Calculated properties

When the band of the symmetric Si-O stretch of OH bonded to Si (mixed with the Si-O stretch of OH bonded to Si; bend of OH bonded to Si; one mode per cell) at the reacting site before the step O-H* + SiMe3Cl → O-SiMe3* + HCl on a-SiO2 terminated by OH at an areal density of 4.1 nm⁻² (slab model with a cell area of 1.5 nm²) is calculated with r²SCAN+rVV10 (remark: one small patch, and a learned potential made the glass), the mean length of the stretching bonds is 1.611 Å, the Cartesian force constant between the bond's two atoms (along the bond) is 28.9 eV/Å² and the share of the named motion in the band is 27 %.